Computed values

Q: What does DFT (r2SCAN) give for Ca2Pd4ZnSi3 in P-4m2, No. 115?
A: The interband imaginary permittivity ε″ at 3 eV is 5.0 and the interband imaginary permittivity ε″ at 5 eV is 5.3.